First-principles data

crystal, symmetry, theory, result
Pb2Ta2O7, "C2/m, #12", HSE06 hybrid DFT, mean distance from Pb to its 6 nearest neighbours 2.535 Å
MgPb4Se5, "C2/m, #12", HSE06 hybrid DFT, mean distance from Pb to its 6 nearest neighbours 3.077 Å
PbGeSn4S4TeSe, "Cm, #8", r2SCAN meta-GGA, mean distance from Pb to its 6 nearest neighbours 3.046 Å; mean distance from Ge to its 6 nearest neighbours 2.975 Å
Pb3Cd2S5, C2/m, r2SCAN meta-GGA, mean distance from Pb to its 6 nearest neighbours 2.951 Å
YAgPb2S4, "P2/m, #10", r2SCAN meta-GGA, mean distance from Pb to its 6 nearest neighbours 2.973 Å
SnPbCd8Se2Te8, "Cmmm, #65", DFT (PBEsol), mean distance from Pb to its 6 nearest neighbours 3.038 Å
Ir4Pb3Ge, "Pmm2, #25", r2SCAN meta-GGA, mean distance from Pb to its 6 nearest neighbours 2.769 Å
Sn2PbCd2S5, "C2/m, #12", r2SCAN meta-GGA, mean distance from Pb to its 6 nearest neighbours 2.938 Å; mean distance from Sn to its 6 nearest neighbours 2.901 Å
Sr2PbC3O9, "C2, #5", r2SCAN meta-GGA, mean distance from Pb to its 6 nearest neighbours 2.698 Å; mean distance from Sr to its 6 nearest neighbours 2.514 Å